Simulation summary

crystal, symmetry, system, functional, atomic volume [Å³ per atom]
AgZn2GaO4, P2/m, at 2 GPa, PET-OMat-S (machine-learned potential), 11.6